[SevenNet-0 (machine-learned potential)] CoPtNi₄ (space group Cmmm): bulk modulus = 260 GPa